Calculated properties

Q: What does r²SCAN and r²SCAN+rVV10 give for AgGaP2S6 (C2)?
A: The refractive indices for light polarised (at θ = 1° from z and φ = 0° from x) is 2.126, the refractive indices for light polarised (along a) is 2.755 and the refractive indices for light polarised (along b) is 2.756.

Task: estimate the r²SCAN+U result for Fe3B7O13Cl (R3c) (at 600 K).
Answer: frequency below which heat is carried in 100 nm grains (50%) 84 cm-1 and frequency below which heat is carried in 100 nm grains (90%) 445 cm-1

Task: estimate the r²SCAN result for CaYbH2Cl2 (P4mm) (at 300 K).
Answer: cubic forces at classical thermal displacements percent of harmonic 19, four phonon percent of heat carrying phonons scattering 10 and tunnelling percent of conductivity 4

Q: What does r²SCAN and r²SCAN+rVV10 give for CuAlGeTe4 (I-4)?
A: The highest polar longitudinal frequency is 325 cm-1.

Q: What does r²SCAN+rVV10 give for Ta2Sb2S7 (Imm2)?
A: The vibrational free energy (50 K) is 40 meV/atom, the vibrational free energy (100 K) is 37 meV/atom, the vibrational free energy (200 K) is 20 meV/atom, the vibrational free energy (298 K) is -5 meV/atom, the vibrational free energy (600 K) is -126 meV/atom and the vibrational free energy (1000 K) is -344 meV/atom.

Q: What does r²SCAN give for NiAs-type NiBi?
A: The electron phonon coupling lambda is 0.35, the three lowest branches share of lambda is 36 %, the superconducting temperature is 0.00 K, the superconducting temperature anisotropic is 0.14 K, the Sommerfeld coefficient with phonon enhancement is 4.2 mJ/(K² mol of formula units) and the states of both spins at Fermi level is 0.66 per eV per atom.
Experimentally, NiBi (P63/mmc) has a superconducting temperature of 4.24 K (B81, hexagonal).

Task: estimate the r²SCAN with spin–orbit coupling result for electrons in CuBS2 (P21) (remark: The undoped crystal's own electrons and holes change the coefficient by 10 μV/K or more up to 10¹⁸ per cm³ at 900 K, and the second set's often at heavier doping and lower temperature too. Those values hang on the gap, and on giving electrons and holes the same relaxation time. r2SCAN usually makes a gap too narrow. HSE06 gives these bands a gap of 1.96 eV).
Answer: highest power factor over relaxation time (300 K) 14 ×10¹⁰ W/(m K² s), highest power factor over relaxation time (600 K) 31 ×10¹⁰ W/(m K² s) and highest power factor over relaxation time (900 K) 43 ×10¹⁰ W/(m K² s)

Task: estimate the r²SCAN+rVV10 and r²SCAN result for Tl2GeS3 (P-1).
Answer: strongest infrared line 417 cm-1, strongest infrared line's intensity 331 km/mol, total infrared intensity 1918 km/mol and highest polar longitudinal frequency 438 cm-1

Q: What does r²SCAN with spin–orbit coupling give for CuGa5S8 (P-42m)?
A: The undoped conductivity over relaxation time (900 K) is 0.0024 ×10¹⁸ per Ω m s.

Task: estimate the r²SCAN+rVV10 result for Sr3CaS4 (P4/mmm) (at 300 K).
Answer: lattice thermal conductivity 9.2 W/(m K), isotopically pure lattice thermal conductivity 9.3 W/(m K), lattice thermal conductivity in 100 nm grains 5.2 W/(m K), lattice thermal diffusivity 6.2 mm²/s, isochoric heat capacity 1.49 MJ/(m³ K) and heat capacity weighted anharmonic linewidth percent of frequency 1.2

Q: What does r²SCAN+U give for CrVAsO6 (P42nm) (at 600 K)?
A: The frequency below which heat is carried in 100 nm grains (50%) is 135 cm-1 and the frequency below which heat is carried in 100 nm grains (90%) is 335 cm-1.

Q: What does r²SCAN give for Cu3(AsF6)F6 (Im-3m) (remark: has imaginary modes)?
A: The most imaginary phonon frequency is -84 cm-1.

Q: What does r²SCAN+U and HSE06 give for CaInMoF6 (P-31c)?
A: The highest polar longitudinal frequency is 510 cm-1.

Task: estimate the r²SCAN result for LiAlP2S6 (C2/c).
Answer: band edge's slope at 300 K (conduction edge at a fixed lattice) -0.32 meV/K, band edge's zero point shift (conduction edge at a fixed lattice) -133 meV and band edge's shift at 300 K (conduction edge at a fixed lattice) -183 meV

Task: estimate the r²SCAN result for NdRh3C (Pm-3m).
Answer: highest phonon energy 71 meV

Q: What does r²SCAN give for Ta4N5 (I4/m)?
A: The highest phonon energy is 89 meV.